Within HSEsol, BeGaBS4 (I222, orthorhombic) is found to have a net moment of 0.00 μB/atom.

CNSBr (P21) was studied in r2SCAN+D4, where its density equals 2.48 g/cm³.